Calculated properties

SrYPd2Bi3 [P4/nmm] by DFT (r2SCAN) => energy of formation -0.70 eV per atom